First-principles data

We ran r²SCAN+D3(BJ) on a Na$_{Ga}$ center in zinc-blende GaAs (1 in every 16 substituted) (remark: doubtful: it includes the strain energy of another functional's geometry) and found that its substitution energy E$_{sub}$ is 2.45 eV.

When a slab cut parallel to the (110) plane of NbNi$_{2}$Sn (approximately 11 Å thick) is calculated with r²SCAN, the E$_{vac}$ − E$_{F}$ is 4.61 eV.

We ran r²SCAN on Mg$_{3}$V$_{2}$O$_{8}$ in R$\bar{3}$m, #166 and found that its onset energy of strong light absorption (abs. coeff. 10/μm) is 3.833 eV, its R(589 nm) is 14.26 %, its refractive index at a wavelength of 589 nm is 2.213, its imaginary refractive index (589 nm) is 0.000, its refractive index at a wavelength of 193 nm is 1.928 and its imaginary refractive index (193 nm) is 0.784.

We ran HSE on PbTaNbV$_{2}$O$_{11}$ in R3m, #160 and found that its formation energy per atom is -2.54 eV per atom.

We ran HSEsol+SOC on TiMo$_{3}$Se$_{7}$Te in P1, #1 and found that its near-Fermi-level density of states (DOS, window half-width ≈ 0.4 eV) is 0.239 states/eV per atom.

When a SrGeN$_{2}$(0 0 1) slab in P2$_{1}$/c, #14 (10.5 Å thick) is calculated with LDA, the electron affinity is 2.08 eV.

When a neutral Ni$_{Si}$ center in Ni$_{9}$ZnSi$_{2}$ in P4/mmm, #123 (supercell size: 48 atoms, reference: pure elements) is calculated with PET-OMat-S (machine-learned potential), the formation energy E$_{f}$ is 2.14 eV.

When a Cd$_{Ti}$ center in TiPd$_{2}$ in I4/mmm, #139 (1 in every 9 substituted) is calculated with GGA-PBEsol, the substitution energy E$_{sub}$ is 1.27 eV.

We ran SevenNet-0 (machine-learned potential) on a RhCo(10$\bar{1}$0) slab in P$\bar{3}$m1, #164 (6.8 Å thick) and found that its specific surface energy is 2.12 J m-2.

We ran GGA-PBEsol on the (110) surface of AgCu5 in Amm2 (5.5 Å film) and found that its theoretical bandgap is 0.00 eV.

When Cd$_{3}$Al$_{2}$GaBi$_{3}$Te$_{3}$ in Cm, #8 is calculated with r²SCAN+SOC (remark: doubtful: it includes the strain energy of another functional's geometry), the formation energy per atom is -0.26 eV per atom.

We ran HISS on a KAuS$_{3}$(0 0 1) slab in C2/c, #15 (6.9 Å thick) and found that its theoretical bandgap is 3.44 eV.

When Ba$_{2}$Hf$_{3}$O$_{8}$ in C2/m, #12 is calculated with r²SCAN, the unit-cell parameter a is 12.54 Å, the unit-cell parameter b is 6.535 Å, the unit-cell parameter c is 5.502 Å, the crystal density is 7.365 g/cm^3, the average nearest-neighbour interatomic distance is 2.140 Å and the β angle of the conventional unit cell is 110.3 deg.

We ran HSE on Sr$_{4}$GeTeI$_{2}$ in P2/m, #10 and found that its theoretical largest spacing between adjacent energy levels near the Fermi level is 0.698 eV and its theoretical energy gap between occupied and unoccupied states is 0.698 eV.

We ran HSE on the (010) surface of Pb2CdS2Se in P1 (4.2 Å film) and found that its theoretical bandgap is 2.33 eV.

We ran LDA on CsMoO3 in P21/m and found that its max. atomic spin moment m$_{s}$ is 0.820 μ_B.